{"formula": "Ru", "sg": "P6₃/mmc", "case": "ordered alloy with Ir substituting for 1 of 16 Ru atoms, charge-neutral Ru₁₅Ir cell with P6̄m2 symmetry", "xc": "DFT (r2SCAN)", "remark": "good to about 1 Å³", "(V_alloy − V_host) per Ir atom [Å3]": 0.6}